Simulation summary

## MnAlSi (I4mm, tetragonal)
r2SCAN results
V/N: 11.9 A^3/atom

## KCoNp2S4 (Cmcm)
r2SCAN results
effective mass of electrons: 1.00 m_0

## LaZrIn2 (P4/mmm, tetragonal)
r2SCAN results
DOS at EF: 0.77 per eV per atom

## ScMgZn2 (P63/mmc, hexagonal)
r2SCAN results
main component Vzz of the EFG tensor at Sc: -1.15 ×10²¹ V/m²
asymmetry parameter of the electric field gradient at Sc: 0.00
modulus of the scandium nuclear quadrupole coupling e²Qq/h: 6.12 MHz
highest NQR transition frequency for Sc: 1.31 MHz
main component Vzz of the EFG tensor at Mg: 1.61 ×10²¹ V/m²
asymmetry parameter of the electric field gradient at Mg: 0.00

## EuThPd2 (P21/m, monoclinic)
r2SCAN results
Eu 5d orbital occupancy per atom: 1.5
Eu 5d-band center vs. EF (occupied states): -1.99 eV
Eu 4f orbital occupancy per atom: 6.8
Eu 4f-band center vs. EF (occupied states): -0.37 eV
Th 6d orbital occupancy per atom: 2.7
Th 6d-band center vs. EF (occupied states): -2.61 eV

## Na3PtO4 (P2/c, monoclinic)
r2SCAN results
distance to the convex hull: 8 meV/atom
cohesive energy: 3.83 eV/atom
volumetric mass density: 5.86 g/cc
formation enthalpy with spin-orbit coupling: -1.312 eV/atom

## Ag4SF (P-1, triclinic)
r2SCAN results
hole effective mass at 11° from the c* axis: 0.48 m_0
hole effective mass mh* at 7° to the [110] axis: 0.57 m_0
hole effective mass mh* at 11° to the [1−10] axis: 1.5 m_0

## NdS (Fm-3m)
r2SCAN results
Nd–S nearest-neighbor distance: 2.88 Å

## KCaPu2Br8 (P2/m, monoclinic)
r2SCAN+rVV10 results
ΔEf: -2.00 eV/atom

## La2EuS4 (I-42d, tetragonal)
r2SCAN results
fully spin-polarised energy range at the top of the valence band: 2.13 eV
absolute difference between majority- and minority-spin CBM energies: 0.11 eV

## Ti2TaTe6 (C2/m, monoclinic)
r2SCAN+rVV10 results
DOS at EF: 0.49 per eV per atom

## RbLiPb2Br6 (R3)
r2SCAN+rVV10 results
ΔEf: -1.33 eV/atom

## Mn3Pd12Pt (P4/mmm, tetragonal)
r2SCAN results
DOS at EF: 0.87 per eV per atom

## BaGa2SnS6 (C2/c, monoclinic)
r2SCAN+rVV10 results
valence-band separation Ev1 − Ev2: 0.00 eV

## Mg4Pd5Cu (P4/mmm, tetragonal)
r2SCAN results
bare Drude plasma energy: 5.68 eV
minimum unscreened plasma energy over polarizations: 4.43 eV
ħω of the lowest plasmon: 12.88 eV
plasmonic figure of merit −ε′/ε″ at 633 nm: 0.99
solar absorptance αs (opaque): 29 %
VLT (10 nm film): 37 %

## BaCuSb3 (Cmcm, orthorhombic)
r2SCAN+rVV10 results
spectral width of the hyperbolic regime: 0.83 eV
mean ε2 over 800–2500 nm (interband only, no Drude term): 23

## Bi2O3 (Fdd2, orthorhombic)
r2SCAN results
main component Vzz of the EFG tensor at Bi: -20.1 ×10²¹ V/m²
asymmetry parameter of the electric field gradient at Bi: 0.24
modulus of the bismuth nuclear quadrupole coupling e²Qq/h: 206 MHz
highest NQR transition frequency for Bi: 34.1 MHz

## Mg5FeRh6 (Immm)
r2SCAN results
plasma energy ħω_p: 4.50 eV
rms electron group velocity at EF: 4.85 ×10⁵ m/s
product of electrical resistivity ρ and carrier mean free path λ: 12.6 ×10⁻¹⁶ Ω m²
minimum plasma energy ħω_p: 4.33 eV
ħω_p (max): 4.75 eV
resistivity–mean free path product along the best axis: 11.1 ×10⁻¹⁶ Ω m²

## ZnMn3O10 (P1, triclinic)
r2SCAN+U+rVV10 results
Pugh's ductility index (B/G): 1.60
longitudinal sound velocity: 4.65 km/s
transverse sound velocity: 2.71 km/s
average acoustic velocity: 3.01 km/s
Debye temperature θD: 384 K
minimum lattice contribution to the thermal conductivity: 1.0 W/m·K

## Pd2RhTe6 (P-31m, trigonal)
r2SCAN+rVV10 results
plasma energy ħω_p: 4.59 eV
rms electron group velocity at EF: 8.07 ×10⁵ m/s
product of electrical resistivity ρ and carrier mean free path λ: 20.5 ×10⁻¹⁶ Ω m²
minimum plasma energy ħω_p: 3.98 eV
ħω_p (max): 4.86 eV
resistivity–mean free path product along the best axis: 18.7 ×10⁻¹⁶ Ω m²

## Cs2US2Br4 (C2/m, monoclinic)
r2SCAN+rVV10 results
U–S nearest-neighbor distance: 2.35 Å
U–Br nearest-neighbor distance: 2.76 Å
Cs–Br nearest-neighbor distance: 3.70 Å

## Fe3Sn (I4/mmm, tetragonal)
r2SCAN results
DOS at EF: 0.58 per eV per atom

## RbAg2PSe4 (I222, orthorhombic)
r2SCAN + SOC results
r2SCAN band gap with spin-orbit coupling: 0.74 eV

## ordered CaZr0.25Ti0.75GeO5 (P-1, triclinic)
r2SCAN shifted to the HSE06 gap results
long-wavelength index of refraction: 1.95
high-frequency relative permittivity: 3.79
RI at 589 nm: 1.99
static electronic birefringence: 0.136
birefringence Δn at 589 nm: 0.157
reciprocal dispersive power: 30

## Ba2GaGeP (P21/m, monoclinic)
r2SCAN+rVV10 results
band gap pressure coefficient: -13.9 meV/GPa
calculated volume deformation potential of the band gap aV: 0.44 eV
calculated change in the smallest direct energy gap per unit volumetric strain: 1.55 eV
B: 31.9 GPa

## Sr2Zn5Sn3 (P4mm, tetragonal)
r2SCAN results
plasma energy ħω_p: 4.15 eV
rms electron group velocity at EF: 7.72 ×10⁵ m/s
product of electrical resistivity ρ and carrier mean free path λ: 23.5 ×10⁻¹⁶ Ω m²
minimum plasma energy ħω_p: 2.36 eV
ħω_p (max): 4.81 eV
resistivity–mean free path product along the best axis: 18.0 ×10⁻¹⁶ Ω m²

## TlTiVCl6 (C2/c, monoclinic)
r2SCAN+U+rVV10 results
average Bader volume of Tl: 32.9 Å^3
average Bader volume of Ti: 9.6 Å^3
average Bader volume of V: 11.3 Å^3
average Bader volume of Cl: 30.5 Å^3

## ScNbCo2Sb2 (Pmn21, orthorhombic)
r2SCAN + SOC results
valence-band spin splitting Δv: 0.00 meV
valence-band spin-splitting coefficient α: 0.11 eV Å
conduction-band spin splitting: 0.00 meV
spin-splitting coefficient αCB: 0.09 eV Å

## RbTlSiTeSe2 (C2/m, monoclinic)
r2SCAN+rVV10 results
V/N: 33.0 A^3/atom

## Sc3AsP2 (Pnma, orthorhombic)
HSE06 results
calculated E_gap: 0.00 eV

## Sr2Rh5Zn12 (R-3m, rhombohedral)
r2SCAN results
reflectance at 450 nm: 54 %
reflectance at 550 nm: 54 %
reflectance at 633 nm: 55 %
reflectance at 650 nm: 57 %

## Ca4FeGa3O10 (P21/c, monoclinic)
r2SCAN results
mean Fe spin moment together with the spin it induces in its surroundings: 4.95 μB